Computed values

| compound | space group | system | theory | theoretical minimum direct band gap [eV] |
|---|---|---|---|---|
| rhombohedral Y2CS | R3m | (11-20) biaxial strain, ε = -2.25% | WC | 0.201 |
| MgNbVO2F8 | Cm | +3.6% uniaxial strain along [100] | BEEF-vdW | 2.600 |